DFT results

Hf2Rh [I4/mmm] by SevenNet-0 (machine-learned potential) -> lowest optical phonon frequency at Γ (imaginary shown as negative) 76.24 cm^-1
cubic Co₈Fe₄AlSi₃ [Pm3̄m] by SevenNet-0 (machine-learned potential) -> lowest optical phonon frequency at Γ (imaginary shown as negative) 57.19 cm^-1
LuCu2Al3 [P6/mmm] by PET-OMat-S (machine-learned potential) -> lowest optical phonon frequency at Γ (imaginary shown as negative) 105.3 cm^-1
cubic Ti₇Co [Im3̄m] by GGA-PBEsol -> lowest optical phonon frequency at Γ (imaginary shown as negative) -164.2 cm^-1
triclinic C₆H₆N₂O₂Te [P1̄], at 1.5 GPa by PET-OMat-S+D3(BJ) (machine-learned potential) -> lowest optical phonon frequency at Γ (imaginary shown as negative) 55.68 cm^-1
Co5PdNi2 [R3m] by EAM (force field) -> lowest optical phonon frequency at Γ (imaginary shown as negative) 46.58 cm^-1
KHgN3O6 [R3] by vdW-DF-cx -> lowest optical phonon frequency at Γ (imaginary shown as negative) 69.65 cm^-1
monoclinic C₃H₉Br₂IS [C2/c], at 4 GPa by HSE -> lowest optical phonon frequency at Γ (imaginary shown as negative) 24.38 cm^-1
TiRuFeAl [F-43m] by GGA-PBEsol -> lowest optical phonon frequency at Γ (imaginary shown as negative) 213.5 cm^-1
CaPb3 [Pm-3m], -3% biaxial strain in the (001) plane, other dimensions held by PET-OMat-S (machine-learned potential) -> lowest optical phonon frequency at Γ (imaginary shown as negative) 27.03 cm^-1
triclinic C₂₀H₁₀N₂ [P1̄], at 6 GPa by PET-OMat-S+D3(BJ) (machine-learned potential) -> lowest optical phonon frequency at Γ (imaginary shown as negative) 75.34 cm^-1
trigonal Mg₃Pd₄Hg₂ [P3̄m1] by GGA-PBEsol -> lowest optical phonon frequency at Γ (imaginary shown as negative) 41.98 cm^-1
orthorhombic ZrTaMo₄ [Cmmm] by EAM (force field) -> lowest optical phonon frequency at Γ (imaginary shown as negative) 114.5 cm^-1
tetragonal YScSe [P4/nmm] by PET-MAD-S 1.6 (machine-learned potential) -> lowest optical phonon frequency at Γ (imaginary shown as negative) 102.7 cm^-1
rhombohedral Cd₂Zn₅S₅Se₂ [R3m] by Stillinger-Weber (force field) -> lowest optical phonon frequency at Γ (imaginary shown as negative) 36.41 cm^-1
monoclinic C₂₈H₂₂O₂S₄ [P2₁/c], at 1.5 GPa by r2SCAN+D3(BJ) -> lowest optical phonon frequency at Γ (imaginary shown as negative) 18.57 cm^-1
cubic Sn₃As₄ [P4̄3m] by DFT-LDA -> lowest optical phonon frequency at Γ (imaginary shown as negative) 60.89 cm^-1
orthorhombic TiMoCo₅Pt [Pmm2] by PET-OMat-S (machine-learned potential) -> lowest optical phonon frequency at Γ (imaginary shown as negative) 122.0 cm^-1
monoclinic MnAu₃Cd [P2₁/m] by GGA-PBEsol -> lowest optical phonon frequency at Γ (imaginary shown as negative) 44.76 cm^-1
cubic VMnFeGa [F4̄3m] by GGA-PBEsol -> lowest optical phonon frequency at Γ (imaginary shown as negative) 210.4 cm^-1
Pd3CuO [Pm-3m] by WC -> lowest optical phonon frequency at Γ (imaginary shown as negative) 98.90 cm^-1
orthorhombic Na₂Ni₃O₄ [Immm] by MACE-MPA-0 (machine-learned potential) -> lowest optical phonon frequency at Γ (imaginary shown as negative) 61.29 cm^-1
tetragonal Zn₂SnSe₄ [I4̄2m] by GGA-PBEsol -> lowest optical phonon frequency at Γ (imaginary shown as negative) 68.85 cm^-1
tetragonal NiPtCu₆ [P4/mmm] by EAM (force field) -> lowest optical phonon frequency at Γ (imaginary shown as negative) 96.76 cm^-1
orthorhombic PbMg₃SeTe₃ [Pmm2] by GGA-PBEsol -> lowest optical phonon frequency at Γ (imaginary shown as negative) 26.32 cm^-1, average high-frequency dielectric constant 6.386, orientationally averaged refractive index in the long-wavelength limit 2.527
orthorhombic CBr₃F [Pnma], at 6 GPa by r2SCAN+D3(BJ) -> lowest optical phonon frequency at Γ (imaginary shown as negative) 40.86 cm^-1
orthorhombic Cr₂Fe [Cmcm] by MEAM (force field) -> lowest optical phonon frequency at Γ (imaginary shown as negative) 118.3 cm^-1
rhombohedral Ta₃Ru₂ [R3̄m] by MACE-MPA-0 (machine-learned potential) -> lowest optical phonon frequency at Γ (imaginary shown as negative) 36.03 cm^-1
CS2 [P42/mnm] by HSE06+D3 -> lowest optical phonon frequency at Γ (imaginary shown as negative) 37.24 cm^-1
C8H7Cl4N2O2 [P21/m], at 4.5 GPa by rVV10 -> lowest optical phonon frequency at Γ (imaginary shown as negative) 49.47 cm^-1
rhombohedral Lu₄Si₃GeO₁₄ [R3̄m] by MACE-MPA-0 (machine-learned potential) -> lowest optical phonon frequency at Γ (imaginary shown as negative) -28.89 cm^-1
monoclinic Cr₂Fe₃Ni₄ [C2/m] by SevenNet-l3i5 (machine-learned potential) -> lowest optical phonon frequency at Γ (imaginary shown as negative) 54.11 cm^-1